Computed values

Hf4CN3 [P63mc] was studied in r2SCAN, where its net spin moment equals 0.0 μB/atom.
Within r2SCAN+rVV10, Al2Ga2CsSb3Te2 [P-4m2] is found to have an E_f of -0.5 eV atom⁻¹.